First-principles data

Within r²SCAN, the (100) surface of ScPt2Si2 in P4/nmm (5.8 Å film) is found to have a surface energy γ of 1.64 J m-2.